DFT results

CuAu-ordered Ga2AsP [P-4m2, tetragonal] by GFN1-xTB (tight binding) -> θ_D from elastic constants 321.2 K
ScGaAlInO6 [R3, rhombohedral] by SevenNet-0 (machine-learned potential) -> θ_D from elastic constants 522.5 K
InScGa2O6 [R3] by MACE-MPA-0 (machine-learned potential) -> θ_D from elastic constants 525.1 K
LaTh3Zn2 [Fmm2] by PET-MAD-S 1.6 (machine-learned potential) -> θ_D from elastic constants 154.6 K
YSc2In3AlGaN8 [Cm] by PET-OMAD-S (machine-learned potential) -> θ_D from elastic constants 574.7 K
ScSi2NbTe8 [Cm, monoclinic] by PET-OMAD-S (machine-learned potential) -> θ_D from elastic constants 194.6 K
CdHg3Se4 [P-43m, cubic] by Stillinger-Weber (force field) -> θ_D from elastic constants 184.6 K
In2GaAlSb4 [Cm] by PET-OMAD-S+D3(BJ) (machine-learned potential) -> θ_D from elastic constants 214.6 K
BaSrZnTeO6 [F-43m, cubic] by PBEsol+U -> θ_D from elastic constants 450.4 K
K2Na3Cl5 [I4/mmm, tetragonal] by r2SCAN -> θ_D from elastic constants 277.4 K
Ga2Al4As3Sb3 [Pm, monoclinic] by PET-OMat-S (machine-learned potential) -> θ_D from elastic constants 300.4 K
In3SbP2 [I-4m2, tetragonal] by r2SCAN -> θ_D from elastic constants 257.9 K
HfTiMo2C4 [C2/m, monoclinic] by PBE -> θ_D from elastic constants 682.6 K
In2GaAs2Sb [Cm] by PET-OMat-S+D3(BJ) (machine-learned potential) -> θ_D from elastic constants 233.8 K
WMoS2O2 [Cmmm, orthorhombic] by PET-MAD-S 1.6 (machine-learned potential) -> θ_D from elastic constants 496.2 K
Ru2GeSi [P21] by PBEsol -> θ_D from elastic constants 455.4 K
AlAg3 [Pm-3m, cubic] by PBE -> θ_D from elastic constants 236.7 K
Si4GeC2Sn [Pm, monoclinic] by PET-MAD-S 1.6 (machine-learned potential) -> θ_D from elastic constants 520.8 K
InAlSe3 [Cc, monoclinic] by PBEsol -> θ_D from elastic constants 204.9 K
Na2BrF [P4/mmm, tetragonal] by PET-MAD-S 1.6 (machine-learned potential) -> θ_D from elastic constants 284.9 K
Ti3NbC4 [Pm-3m, cubic] by r2SCAN -> θ_D from elastic constants 899.0 K
InGaAl2O6 [R3] by r²SCAN+D4 -> θ_D from elastic constants 685.2 K
Cd2Zn3S3Se2 [R3m, rhombohedral] by LDA -> θ_D from elastic constants 263.9 K
Y2SSe2 [P-6m2, hexagonal] by PBE -> θ_D from elastic constants 209.9 K